[DFT-r2SCAN] tetragonal BaTe₂(213) surface (space group I4/mcm): surface energy = 0.45 J/m²
[DFT-r2SCAN] cubic ordered Mg₀.₇₅Cd₀.₂₅Te(210) surface (space group P4̄3m): surface energy = 0.43 J/m²
[r2SCAN+rVV10] hexagonal NaZn₄Sb₃(112̄3) surface (space group P6₃/mmc): surface energy = 0.54 J/m²
[r2SCAN+rVV10] orthorhombic Sc₃Pd₄Ge₄(121) surface (space group Immm): surface energy = 1.46 J/m²